DFT results

Cu5Ga2Mg (P4/mmm, tetragonal)
functional: r²SCAN
compression modulus: 120 GPa

CuIr2Zn5 (I4/mmm, tetragonal)
functional: r²SCAN
compression modulus: 176 GPa

TiPd6Bi (P4/mmm)
functional: r²SCAN
compression modulus: 160 GPa

InGeSbO6 (P42nm)
functional: r²SCAN
compression modulus: 213 GPa

AlAu2Zr3 (Fd-3m, cubic)
functional: r²SCAN
compression modulus: 132 GPa

NiPtZnZr (I-4m2, tetragonal)
functional: r²SCAN
compression modulus: 167 GPa

NdNiIn4 (Cmcm)
functional: r²SCAN
compression modulus: 75 GPa

ordered In0.5Ga1.5O3 (P-1, triclinic)
functional: r²SCAN
compression modulus: 165 GPa